DFT results

## tetragonal Mg2ZrCo intermetallic (space group P4mm, no. 99)
r2SCAN meta-GGA results
elastic stiffness C11: 131 GPa
elastic stiffness C12: 34.7 GPa
elastic stiffness C13: 39.7 GPa
elastic stiffness C33: 85.4 GPa
elastic stiffness C44: 58.4 GPa
elastic stiffness C66: 44.2 GPa